Within DFT (r2SCAN), an O atom (bonded to 3 In and 1 Zn; to 3 In and 2 Zn without the defect; 3.16 Å from the defect) at an O vacancy (charge 0; the missing O was bonded to 2 In and 2 Zn; nearest metals In at 1.4 Å, Zn at 2.0 Å, Zn at 2.0 Å, Zn at 3.3 Å and Ga at 3.3 Å) in amorphous InGaZnO4 (cooled at 270 K/ps) (remark: not checked against measurements; a learned potential made the glass; the structure isn't a minimum in HSE06; includes a lasting rearrangement of the glass; with the core hole its sign may differ) is found to have an initial-state O 1s binding-energy shift (relative to its element's mean in the defect-free film) of -0.29 eV and an initial-state O 1s binding-energy shift (relative to the same atom without the defect) of -0.02 eV.
Bis(ethylcyclopentadienyl)ruthenium adsorbed on a full inhibitor layer of (tert-butyl)(dimethylamino)dimethylsilane (bound by SiMe2(tBu)(NMe2) + H* → SiC6H15* + C2H7N; 0.7 per nm²) on methylated amorphous SiO2 (a model of SiOCH), with 2.8 Si-CH3 and 1.4 OH per nm² (1.45 nm² cell) was studied in r²SCAN+rVV10 (remark: not checked against measurements; one patch of a glass that a learned potential made; the slab may have a lower form), where its molecular adsorption energy (negative if bound) equals -0.81 eV.